Calculated properties

crystal  system  theory  remark  result
(Mg, Si)-codoped w-AlN with Mg on 8.33% and Si on 8.33% of cation sites  ε = -2% (biaxial), (0001) film, Al40Mg4Si4N48 SQS supercell, collective wurtzite-to-wurtzite inversion via the layered-hexagonal geometry  DFT (PBEsol)  not checked against measurements  switching barrier 541.1 meV per formula unit; energy of the reversed state relative to the start, with the dopants left in place 1.9 meV per formula unit; spontaneous polarization (half the charge switched along c) 144.0 μC/cm²
(Li, Hf)-codoped w-GaN with Li on 2.08% and Hf on 4.17% of cation sites  zero stress, single Ga45Hf2LiN48 SQS, lowest-energy unconstrained switching path found, 48 f.u. reversed  r2SCAN+rVV10  not checked against measurements  switching barrier 111.0 meV per formula unit